Computed values

r2SCAN meta-GGA run on Mn3In2Cl8 in C2/m finished: shear modulus = 6 GPa, Young's modulus = 16 GPa
DFT (PBEsol) run on orthorhombic CrHfB4 in Cmmm, No. 65 finished: shear modulus = 226 GPa, Young's modulus = 531 GPa
DFT (PBEsol) run on Cu4SnGe in Cmcm finished: shear modulus = 47 GPa, Young's modulus = 125 GPa
r2SCAN+U run on In3CrO6 in Ia-3 finished: shear modulus = 74 GPa, Young's modulus = 195 GPa
r2SCAN+U run on monoclinic Cr3Al3Li4Sb2O16 in Cm, No. 8 finished: shear modulus = 99 GPa, Young's modulus = 249 GPa
r2SCAN meta-GGA run on Al2AsP in R3m finished: shear modulus = 48 GPa, Young's modulus = 121 GPa
r2SCAN meta-GGA run on Dy3CS2 in Immm finished: shear modulus = 76 GPa, Young's modulus = 185 GPa
r2SCAN+rVV10 run on A-type lanthanum(III) oxide finished: shear modulus = 46 GPa, Young's modulus = 122 GPa
r2SCAN meta-GGA run on orthorhombic Hf3Sc in Cmcm, No. 63 finished: shear modulus = 60 GPa, Young's modulus = 148 GPa
r2SCAN meta-GGA run on half-Heusler MnCoSb in F-43m finished: shear modulus = 61 GPa, Young's modulus = 153 GPa
r2SCAN meta-GGA run on triclinic V3Bi2Sr3O14 in P-1, No. 2 finished: shear modulus = 27 GPa, Young's modulus = 71 GPa
r2SCAN+U run on γ-CuMoO4 in P-1 finished: shear modulus = 40 GPa, Young's modulus = 104 GPa